Calculated properties

Within r2SCAN+rVV10, silicon monotelluride (Cmc2_1, No. 36) (+1.5% [001] uniaxial strain) (remark: doubtful: two programs disagree under rev-vdW-DF2) is found to have a b lattice parameter of 14.67 Å.